Simulation summary

Calculations on Y4Ta3NbO16 in C2 with PBEsol yield a cell volume per atom of 12 Å³ per atom.

With SevenNet-0+D3(BJ) (machine-learned potential), we obtain for PtLi$_{2}$F$_{6}$ in Fm$\bar{3}$m (remark: without LO-TO splitting) a highest phonon wavenumber at q = 0 (without LO–TO splitting) of 609 1/cm.

Calculations on In$_{2}$AgF$_{7}$ in R$\bar{3}$m (-0.75% uniaxial strain parallel to [0001]) with PET-OMAD-S (machine-learned potential) yield a cell volume per atom of 13 Å³ per atom.

Calculations on Al$_{7}$PSb$_{6}$ in I$\bar{4}$m2 with SCAN yield a calculated E$_{gap}$ of 1.1 eV.

With r2SCAN, we obtain for GaAl$_{3}$Cd$_{2}$S$_{8}$ in C2 a cell volume per atom of 23 Å³ per atom.

Calculations on GaFe$_{3}$N in Cmcm with MACE-MPA-0 (machine-learned potential) yield a bulk modulus B of 148 GPa.

With PBEsol, we obtain for Ta2AlC MAX phase in P63/mmc a near-Fermi-level density of states (DOS, window half-width ≈ 0.2 eV) of 0.343 states/eV per atom.

With r2SCAN+SOC, we obtain for AlAgS$_{2}$ in Pna2$_{1}$ (+3% uniaxial strain parallel to [001]) an electron effective mass of 0.24 m0.

Calculations on AlIn$_{4}$N$_{2}$Sb$_{3}$ in Imm2 with r2SCAN yield a cell volume per atom of 25 Å³ per atom.

With SevenNet-0 (machine-learned potential), we obtain for Pt2Ni in C2/m a cell volume per atom of 14 Å³ per atom.

With PBEsol, we obtain for Zn$_{4}$PbS$_{2}$Te$_{3}$ in Cm a calculated E$_{gap}$ of 1.3 eV.

Calculations on PtNO$_{2}$F$_{6}$ in Cmmm (+1.6% uniaxial deformation along [010], cell otherwise fixed) with rev-vdW-DF2 yield a magnetization M of 0.1 μB/atom.